Calculated properties

[DFT (PBEsol)] ordered W0.5Mo0.5Se0.5Te1.5, point defect V(W)^{0} in a sheet, 36-atom cell, from the pure elements: formation energy = 3.8 eV
[DFT-LDA] ScLiI4 (C2/m): lowest optical phonon at the zone centre (negative if imaginary) = 55.46 cm⁻¹
[r2SCAN meta-GGA] In4GaN5 (Imm2), (100) surface, 6.9 Å film: surface energy = 1.5 J/m²
[r2SCAN meta-GGA] Nb2PdSe6 (C2/m) (remark: doubtful: it includes the strain energy of another functional's geometry): formation energy = -0.8 eV per atom
[vdW-DF2] Ag7Zn2Ga2 (Imm2), (010) surface, 5.9 Å film: work function = 4.6 eV
[r2SCAN meta-GGA] wolframite-type NbInO4, point defect Ag(In), 1 in 4: net spin moment of the cell = 2 μB, largest spin moment on one atom = 0.785 μB
[DFT (PBEsol)] LaScPt2Ge2 (P-3m1): elastic constant C33 = 162.3 GPa, elastic constant C44 = 47.78 GPa, Poisson's ratio (Hill average) = 0.302, longitudinal speed of sound in a polycrystal = 4.409 km/s, transverse speed of sound in a polycrystal = 2.349 km/s, elastic Debye temperature = 291.0 K
[r2SCAN meta-GGA] TlLiNa2Cl6 (R3), point defect Li(Tl)^{0}, 40-atom cell: mean outward shift of the defect site's first shell of neighbours = -0.132 Å, largest shift of a host atom = 0.939 Å
[r2SCAN meta-GGA] Zr2AgIn (P4/mmm): volume = 21 Å³ per atom
[r2SCAN meta-GGA] IrGeSe (P-1), point defect Ge(Ir)^{0}, 36-atom cell, from the pure elements: formation energy = 2.9 eV
[HSE06 hybrid DFT] W3La2O12 (C2/c): onset of strong absorption (10 per μm) = 5.529 eV, reflectance at 589 nm = 11.40 %, refractive index at 589 nm = 2.020, extinction coefficient at 589 nm = 0.000, refractive index at 193 nm = 2.736, extinction coefficient at 193 nm = 0.878
[PET-OMat-S (machine-learned potential)] Al8In(001) slab (I4/mmm), 6.0 Å film: surface energy = 0.7 J/m²
[r2SCAN meta-GGA] AlFe8 (I4/mmm), point defect Pt(Fe) (next to 1 Al and 13 Fe), 1 in 24: lattice constant a = 8.616 Å, lattice constant c = 2.923 Å, mean distance from the doped site to its 14 nearest neighbours = 2.695 Å, change in volume per atom = 1.487 %
[r2SCAN meta-GGA] SnRbCsI6 (F-43m), point defect Ga(Sn), 1 in 4: substitution energy = 0.9 eV
[BEEF-vdW] AuAgK2Te2(11-20) slab (P-6m2), 9.4 Å film: electron affinity = 3.1 eV
[r2SCAN meta-GGA] AlHg2CuS4 (I-4): calculated band gap = 0.5 eV